We ran r²SCAN on Al6Mn2Cr6ZrY3C6 (#8) and found that its calculated bandgap is 0.00 eV.

When Ta3Na6Cl13 (#225) is calculated with r²SCAN, the calculated bandgap is 1.55 eV.

When Pa3C4 (#220) is calculated with r²SCAN, the calculated bandgap is 0.00 eV.

When Cr3NiO6 (#148) is calculated with r2SCAN+U, the calculated bandgap is 0.25 eV.

We ran HSE on Tl2TeO6 (P212121) and found that its calculated bandgap is 1.11 eV.

When Zr2LiS3 (#194) is calculated with r²SCAN, the calculated bandgap is 0.00 eV.

When Mo11Ni4N16 (#156) is calculated with r²SCAN, the calculated bandgap is 0.00 eV.

When Ni4Mg11YbO16 (#139) is calculated with r²SCAN, the calculated bandgap is 0.00 eV.